Computed values

At the DFT-r2SCAN level, monoclinic intermetallic Pt2Cu3Zn4 (C2/m, #12) shows an ε_2^inter(0.5 eV) of 67, an ε_2^inter(0.75 eV) of 52, an ε_2^inter(1 eV) of 38, an ε_2^inter(1.25 eV) of 25, an ε_2^inter(1.5 eV) of 19 and an ε_2^inter(2 eV) of 8.3.

According to DFT-r2SCAN, ScZr2Mn (I4/mmm) has an ε_2^inter(0.5 eV) of 78, an ε_2^inter(0.75 eV) of 49, an ε_2^inter(1 eV) of 32, an ε_2^inter(1.25 eV) of 34, an ε_2^inter(1.5 eV) of 29 and an ε_2^inter(2 eV) of 27.

According to DFT-r2SCAN, Pd6In2Bi (P-62m) has an ε_2^inter(0.5 eV) of 60, an ε_2^inter(0.75 eV) of 61, an ε_2^inter(1 eV) of 36, an ε_2^inter(1.25 eV) of 21, an ε_2^inter(1.5 eV) of 18 and an ε_2^inter(2 eV) of 18.

At the DFT-r2SCAN level, BaAuSn (Imm2) shows an ε_2^inter(3 eV) of 12 and an ε_2^inter(5 eV) of 5.2.